crystal & space group & case & theory & surface energy per unit area [J m⁻²] \\
\hline
Hg$_3$Zn$_3$Se$_4$S$_2$ (1 0 0) & #43 & - & r2SCAN+rVV10 & 0.44 \\
BePtBr$_6$ (1 0 0) & #2 & - & DFT-r2SCAN & 0.03 \\
NaCd$_2$Ta$_2$N$_5$ (1 1 0) & #36 & - & DFT-r2SCAN & 1.10 \\
Ge$_{11}$MoTe$_8$Se$_4$ (01-12) & #156 & - & r2SCAN+rVV10 & 0.37 \\
Pt$_4$Cu$_2$ZnAl (1 1 3) & #123 & - & DFT-r2SCAN & 1.77 \\
Pm$_2$Zr$_2$O$_7$ (1 2 -1) & #4 & - & DFT-r2SCAN & 0.96 \\
TiTa2WP4 & Pmm2 & (001) surface & DFT-r2SCAN & 2.18 \\
LaPt3Au2 & R3m & (11-20) surface & DFT (LDA) & 1.64 \\